non-crystalline In-Ga oxide of metal composition In:Ga = 3:1, In atom (bonded to 6 O; 3.96 Å from the defect) at interstitial H (charge -1; as H on metal; nearest metals In at 1.8 Å, In at 1.9 Å, In at 3.0 Å, In at 3.1 Å and In at 3.1 Å)
functional: DFT (r2SCAN)
remark: not checked against measurements; a learned potential made the glass; usually not the lowest form at this charge; without the cell's charged background, about 0.2 eV higher per unit of positive charge; with the core hole its sign may differ
initial-state In 1s core-level binding energy shift relative to the In average in the defect-free film: -0.04 eV
initial-state chemical shift of the In 1s XPS binding energy from the same atom's defect-free value: -0.10 eV

In-Ga-Zn oxide (amorphous, 5:1:3 metal atomic ratio), In atom (bonded to 6 O; 2.97 Å from the defect) at interstitial H (charge +1; as a hydroxyl; nearest metals Zn at 2.4 Å, Ga at 2.4 Å, In at 2.4 Å, In at 2.5 Å and Zn at 2.6 Å)
functional: DFT (r2SCAN)
remark: not checked against measurements; a learned potential made the glass; without the cell's charged background, about 0.2 eV higher per unit of positive charge; with the core hole its sign may differ
initial-state In 1s core-level binding energy shift relative to the In average in the defect-free film: -0.24 eV
initial-state chemical shift of the In 1s XPS binding energy from the same atom's defect-free value: 0.21 eV

In-Ga-Zn oxide (amorphous, 4:1:1 metal atomic ratio), In atom (bonded to 5 O; 3.35 Å from the defect) at interstitial H (charge +1; as a hydroxyl; nearest metals Ga at 2.6 Å, In at 2.6 Å, In at 2.8 Å, In at 3.0 Å and In at 3.3 Å)
functional: DFT (r2SCAN)
remark: not checked against measurements; a learned potential made the glass; the structure isn't a minimum in HSE06; includes a lasting rearrangement of the glass; without the cell's charged background, about 0.2 eV higher per unit of positive charge; with the core hole its sign may differ
initial-state In 1s core-level binding energy shift relative to the In average in the defect-free film: 0.33 eV
initial-state chemical shift of the In 1s XPS binding energy from the same atom's defect-free value: 0.29 eV

non-crystalline In-Ga oxide of metal composition In:Ga = 1:1, In atom (with a share of the trapped electrons; neighbours O at 2.12, 2.20, 2.25, 2.40 and 2.59 Å; nearest metal In at 2.70 Å; 2.92 Å from the defect) at interstitial H (charge -1; as a hydroxyl; nearest metals Ga at 2.3 Å, Ga at 2.6 Å, In at 2.6 Å, In at 2.9 Å and Ga at 3.1 Å)
functional: DFT (r2SCAN)
remark: not checked against measurements; a learned potential made the glass; metals trap two of the electrons, and in HSE06 such forms are almost never as stable as charge +1; includes a lasting rearrangement of the glass; without the cell's charged background, about 0.2 eV higher per unit of positive charge; with the core hole its sign may differ
initial-state In 1s core-level binding energy shift relative to the In average in the defect-free film: 0.50 eV
initial-state chemical shift of the In 1s XPS binding energy from the same atom's defect-free value: 0.75 eV

amorphous In-Ga-Zn oxide (In:Ga:Zn = 3:2:1), In atom (with a share of the trapped electrons; neighbours O at 2.13, 2.19, 2.21, 2.28 and 2.41 Å; nearest metal Ga at 2.63 Å; 1.92 Å from the defect) at an O vacancy (charge 0; the missing O was bonded to 1 In and 2 Ga; nearest metals Ga at 1.5 Å, In at 1.9 Å, Ga at 2.2 Å, Ga at 3.4 Å and Ga at 3.5 Å)
functional: DFT (r2SCAN)
remark: not checked against measurements; a learned potential made the glass; with the core hole its sign may differ
initial-state In 1s core-level binding energy shift relative to the In average in the defect-free film: 0.02 eV
initial-state chemical shift of the In 1s XPS binding energy from the same atom's defect-free value: 0.35 eV

In-Ga-Zn oxide (amorphous, 3:1:1 metal atomic ratio), In atom (neighbours O at 2.10, 2.12, 2.22, 2.29 and 2.33 Å; H at 1.90 Å; nearest metal In at 3.25 Å; 1.9 Å from the defect) at interstitial H (charge -1; as H on metal; nearest metals In at 1.9 Å, In at 2.0 Å, Zn at 2.7 Å, Ga at 2.9 Å and In at 3.4 Å)
functional: DFT (r2SCAN)
remark: not checked against measurements; a learned potential made the glass; usually not the lowest form at this charge; without the cell's charged background, about 0.2 eV higher per unit of positive charge; with the core hole its sign may differ
initial-state In 1s core-level binding energy shift relative to the In average in the defect-free film: -0.13 eV
initial-state chemical shift of the In 1s XPS binding energy from the same atom's defect-free value: -0.10 eV

In-Ga-Zn oxide (amorphous, 1:2:1 metal atomic ratio), In atom (bonded to 5 O; 3.38 Å from the defect) at interstitial H (charge -1; as a hydroxyl; nearest metals Ga at 2.4 Å, Ga at 2.4 Å, In at 2.8 Å, Ga at 2.9 Å and Ga at 3.0 Å)
functional: DFT (r2SCAN)
remark: not checked against measurements; a learned potential made the glass; it may ionize in a larger cell; metals trap two of the electrons, and in HSE06 such forms are almost never as stable as charge +1; includes a lasting rearrangement of the glass; without the cell's charged background, about 0.2 eV higher per unit of positive charge; with the core hole its sign may differ
initial-state In 1s core-level binding energy shift relative to the In average in the defect-free film: -0.16 eV
initial-state chemical shift of the In 1s XPS binding energy from the same atom's defect-free value: 0.04 eV

In-Ga-Zn oxide (amorphous, 2:1:3 metal atomic ratio), In atom (bonded to 6 O; 2.87 Å from the defect) at an O vacancy holding two H (charge +2; as one H on metal and a hydroxyl; the missing O was bonded to 4 In; nearest metals In at 2.2 Å, In at 2.2 Å, In at 2.5 Å, Zn at 3.0 Å and In at 3.1 Å)
functional: DFT (r2SCAN)
remark: not checked against measurements; a learned potential made the glass; includes a lasting rearrangement of the glass; without the cell's charged background, about 0.2 eV higher per unit of positive charge; with the core hole its sign may differ
initial-state In 1s core-level binding energy shift relative to the In average in the defect-free film: 0.11 eV
initial-state chemical shift of the In 1s XPS binding energy from the same atom's defect-free value: 0.35 eV

non-crystalline In-Zn oxide of metal composition In:Zn = 1:5, In atom (bonded to 5 O; 2.71 Å from the defect) at an O vacancy (charge +2; the missing O was bonded to 1 In and 3 Zn; nearest metals Zn at 1.7 Å, Zn at 1.9 Å, Zn at 2.5 Å, In at 2.7 Å and Zn at 3.3 Å)
functional: DFT (r2SCAN)
remark: not checked against measurements; a learned potential made the glass; includes a lasting rearrangement of the glass; without the cell's charged background, about 0.2 eV higher per unit of positive charge; with the core hole its sign may differ
initial-state In 1s core-level binding energy shift relative to the In average in the defect-free film: 0.66 eV
initial-state chemical shift of the In 1s XPS binding energy from the same atom's defect-free value: 0.46 eV

In-Ga-Zn oxide (amorphous, 5:1:6 metal atomic ratio), In atom (neighbours O at 2.02, 2.05, 2.06, 2.22 and 2.30 Å; nearest metal Zn at 2.84 Å; 3.43 Å from the defect) at an O vacancy (charge +2; the missing O was bonded to 2 In and 2 Zn; nearest metals In at 2.2 Å, Zn at 2.5 Å, Zn at 2.5 Å, Zn at 2.9 Å and Zn at 3.2 Å)
functional: DFT (r2SCAN)
remark: not checked against measurements; a learned potential made the glass; includes a lasting rearrangement of the glass; without the cell's charged background, about 0.2 eV higher per unit of positive charge; with the core hole its sign may differ
initial-state In 1s core-level binding energy shift relative to the In average in the defect-free film: 0.23 eV
initial-state chemical shift of the In 1s XPS binding energy from the same atom's defect-free value: 0.54 eV

amorphous In-Zn oxide (In:Zn = 2:1), In atom (bonded to 6 O; 2.61 Å from the defect) at interstitial H (charge -1; as a hydroxyl; nearest metals Zn at 2.4 Å, In at 2.6 Å, In at 2.7 Å, Zn at 2.8 Å and In at 2.9 Å)
functional: DFT (r2SCAN)
remark: not checked against measurements; a learned potential made the glass; it may ionize in a larger cell; metals trap two of the electrons, and in HSE06 such forms are almost never as stable as charge +1; includes a lasting rearrangement of the glass; without the cell's charged background, about 0.2 eV higher per unit of positive charge; with the core hole its sign may differ
initial-state In 1s core-level binding energy shift relative to the In average in the defect-free film: 0.06 eV
initial-state chemical shift of the In 1s XPS binding energy from the same atom's defect-free value: 0.22 eV

In-Ga-Zn oxide (amorphous, 1:4:1 metal atomic ratio), In atom (bonded to 5 O and 1 H; to 6 O without the defect; 1.87 Å from the defect) at interstitial H (charge -1; as H on metal; nearest metals Ga at 1.8 Å, In at 1.9 Å, Ga at 2.2 Å, Ga at 3.2 Å and Ga at 3.3 Å)
functional: DFT (r2SCAN)
remark: not checked against measurements; a learned potential made the glass; usually not the lowest form at this charge; includes a lasting rearrangement of the glass; without the cell's charged background, about 0.2 eV higher per unit of positive charge; with the core hole its sign may differ
initial-state In 1s core-level binding energy shift relative to the In average in the defect-free film: -0.09 eV
initial-state chemical shift of the In 1s XPS binding energy from the same atom's defect-free value: 0.11 eV